Computed values

reaction ZrCl₄(g) + SiH₂Cl₂(g) → Zr(SiHCl₂)Cl₃(g) + HCl(g) by transition-state theory with Eckart tunneling on ωB97M-V//ωB97X-D3(BJ) (remark: not checked against measurements) → log₁₀ reaction probability per collision (100 °C, high-pressure limit) -31.7, log₁₀ reaction probability per collision (200 °C, high-pressure limit) -26.1, log₁₀ reaction probability per collision (300 °C, high-pressure limit) -22.3, log₁₀ reaction probability per collision (400 °C, high-pressure limit) -19.7
Al-terminated CsCl-type NiAl(100) under a thin melt-quenched Si3N4 layer, overlayer of 48 atoms/nm², configurational average (n = 2), 131 Å² surface supercell by LAK + Boltzmann transport (remark: the same calculation in r2SCAN missed its lab check on pure metals; a learned potential made the layer) → fraction of drift momentum lost in surface scattering, 1 - p (0 if specular) 0.799, (ρ − ρ_bulk)·d per surface of a thick film 9.02 μΩ cm nm
transfer of one hydrogen atom from N₂H₄* to the surface, leaving NH₂NH*, on Ru(0001) initially covered with 1.3 EtCp groups/nm², 1.59 nm² of surface per periodic cell by rev-vdW-DF2 (remark: this method missed its lab check on clean surfaces' barriers) → ETS − EIS, with the adsorbed reactant as initial state 0.89 eV, reverse Ea relative to isolated adsorbed products 1.62 eV
the gas-phase reaction Si(CH3)3(OCH3) + cyclo[NHSiH2NHSiH2] → Si(CH3)3(NHSiH2NHSiH2OCH3), second reactant: a molecular model of a silazane ring of two Si; surface modeled: silicon nitride by ωB97X-D3(BJ) → R_Si–O (reacting bond in reactant 1) 1.66 Å, first-reactant Mayer bond order for the Si–O bond that undergoes reaction 1.12, Hirshfeld partial charge on the Si atom of the first reactant 0.43 e